Computed values

amorphous indium gallium zinc oxide with an atomic ratio of In:Ga:Zn = 2:1:1, O atom (bonded to 1 In and 3 Zn; to 1 In and 4 Zn without the defect; 3.73 Å from the defect) at an O vacancy (charge +2; the missing O was bonded to 2 In and 1 Ga; nearest metals In at 2.2 Å, Ga at 2.7 Å, Zn at 2.7 Å, In at 2.7 Å and Zn at 3.0 Å) | HSE06 on r2SCAN geometries (remark: such values missed their lab check; a learned potential made the glass) | quadrupole coupling C_Q of ¹⁷O: 1.97 MHz